First-principles data

Within LDA, ZrCu4Zn (F-43m) is found to have a density of states within about 0.4 eV of the Fermi level of 0.350 states/eV per atom.

A neutral iridium-site vacancy (site 1 of 4) in Sc2ZrIr9 (P4/mmm) (24-atom cell) was studied in r2SCAN+SOC, where its density of states within about 0.4 eV of the Fermi level equals 0.873 states/eV per atom.

Within HSE06, N substituting for S (site 5 of 5) in Cd8S5Te3 (Cm) (1 in 10) (remark: doubtful: it includes the strain energy of another functional's geometry) is found to have a substitution energy of 4.2 eV.

A (110)-oriented slab of Sc3RuAg2 (about 9 Å thick (on the ordered crystal's own axes), with Cd for the outermost Ag) was studied in LDA, where its work function equals 3.7 eV.

Cobalt substituting for hafnium (4-fold site) in Hf3Ge2 (P4/mbm) (1 in 18) was studied in PBEsol, where its substitution energy equals 1.8 eV.

the AlBP2(100) surface (Pmn21) (5.2 Å film) was studied in SCAN+rVV10, where its ionization potential equals 5.7 eV.

MoNiB2 (P21/m) was studied in BEEF-vdW, where its density of states within about 0.4 eV of the Fermi level equals 0.314 states/eV per atom.

Within HSE06, antimony substituting for germanium (site 6 of 7) in Ge7S2Se2Te3 (Cm) (1 in 28) (remark: doubtful: it includes the strain energy of another functional's geometry) is found to have a substitution energy of 0.9 eV.

A neutral O interstitial in YScO2 (R-3m) (28-atom cell) was studied in HSE06 (remark: doubtful), where its net spin moment of the cell equals 0.500 μB and its largest spin moment on one atom equals 0.096 μB.

The (11-20) surface of SrNiTeO6 (P312) (5.0 Å film) was studied in r2SCAN+rVV10, where its surface energy equals 1.3 J/m².

Within PET-MAD-S 1.6 (machine-learned potential), Rh7Al3 (C2/m) is found to have a shear modulus (Hill average) of 80.07 GPa, a Young's modulus (Hill average) of 213.2 GPa, a Poisson's ratio (Hill average) of 0.331, a longitudinal speed of sound in a polycrystal of 5.686 km/s, a transverse speed of sound in a polycrystal of 2.857 km/s and an elastic Debye temperature of 400.0 K.

Sn2Pt3SSe9 (P3m1) was studied in r2SCAN+D3(BJ), where its lattice constant a equals 3.742 Å and its lattice constant c equals 28.24 Å.